Simulation summary

When L12 Fe3Pd (space group Pm-3m) is calculated with r2SCAN+rVV10, the density of states within about 0.2 eV of the Fermi level is 0.957 states/eV per atom, the mean Fermi velocity is 3.046 10⁵ m/s, the spin polarisation near the Fermi level is -74.49 % and the largest spin moment on one atom is 2.956 μB.